B₄TbV (space group Pbam); r2SCAN meta-GGA; worst-axis ρ_0λ 67.0 ×10⁻¹⁶ Ω m²
Ti₃Zr (space group Pmm2); r2SCAN meta-GGA; worst-axis ρ_0λ 14.1 ×10⁻¹⁶ Ω m²
AlIr₃Si₄Y₂ (space group P-4m2); r2SCAN meta-GGA; worst-axis ρ_0λ 36.7 ×10⁻¹⁶ Ω m²
FeMg₂Y₂ (space group I4/mmm); r2SCAN meta-GGA; worst-axis ρ_0λ 23.1 ×10⁻¹⁶ Ω m²
Sr8CuAg2 (space group Cm); r2SCAN meta-GGA; worst-axis ρ_0λ 56.9 ×10⁻¹⁶ Ω m²; current spin polarisation P 6 %
AlGe₇Hf₄ (space group I-4m2); r2SCAN meta-GGA; worst-axis ρ_0λ 79.6 ×10⁻¹⁶ Ω m²
CGeTi₂ MAX phase; r2SCAN meta-GGA; worst-axis ρ_0λ 15.3 ×10⁻¹⁶ Ω m²
MgPd₂Sc₂Zn₂ (space group C2/m); r2SCAN meta-GGA; worst-axis ρ_0λ 18.9 ×10⁻¹⁶ Ω m²